Computed values

| compound | symmetry | case | theory | result |
|---|---|---|---|---|
| HfNiSi4 | R-3m | - | DFT-PBEsol | lowest optical phonon at the zone centre (negative if imaginary) 115.2 cm⁻¹; resistivity from phonons at 300 K (in the basal plane) 41.67 μΩ cm; resistivity from phonons at 300 K (along c) 23.66 μΩ cm; electron-phonon coupling constant λ 0.375; electrons' mean free path at 300 K 6.622 nm |
| Ba2LaO6Zr | C2/m | uniaxially strained by -1.6% along [010] | MACE-MPA-0 (machine-learned potential) | lowest optical phonon at the zone centre (negative if imaginary) 48.04 cm⁻¹ |
| AgRuZn2 | P4/mmm | - | DFT-HSE06 | lowest optical phonon at the zone centre (negative if imaginary) 107.1 cm⁻¹ |
| Cu5Ti | Cmmm | - | DFT-PBEsol | lowest optical phonon at the zone centre (negative if imaginary) 144.9 cm⁻¹ |
| MgScIrSn | F-43m | - | DFT-PBEsol | lowest optical phonon at the zone centre (negative if imaginary) 120.5 cm⁻¹; mean lattice thermal conductivity at 300 K 4.275 W/(m K); mean lattice thermal conductivity at 300 K with a single isotope of each element 4.308 W/(m K) |
| Hf2Pt2Se7Te | P3m1 | - | r²SCAN+rVV10 | lowest optical phonon at the zone centre (negative if imaginary) 16.16 cm⁻¹ |
| C2HfN2Zr3 | Pmmm | - | PET-MAD-S 1.6 (machine-learned potential) | lowest optical phonon at the zone centre (negative if imaginary) 128.7 cm⁻¹ |
| C2N4NbTa5 | Amm2 | - | MACE-MPA-0 (machine-learned potential) | lowest optical phonon at the zone centre (negative if imaginary) 53.44 cm⁻¹ |